## Ag3SF (R3)
r²SCAN results
remark: signs depend on the cell's orientation
second-harmonic coefficient (d22): -20.1 pm/V
second-harmonic coefficient (d11): 19.7 pm/V
second-harmonic coefficient (d31): -11.4 pm/V
second-harmonic coefficient (d33): 4.10 pm/V

## monoclinic N<sub>10</sub>Si<sub>7</sub>Sr (Pc)
r²SCAN results
remark: signs depend on the cell's orientation
second-harmonic coefficient (d31): -0.85 pm/V
second-harmonic coefficient (d12): 0.66 pm/V
second-harmonic coefficient (d13): -0.61 pm/V
second-harmonic coefficient (d11): -0.24 pm/V
second-harmonic coefficient (d32): 0.20 pm/V
second-harmonic coefficient (d33): 0.04 pm/V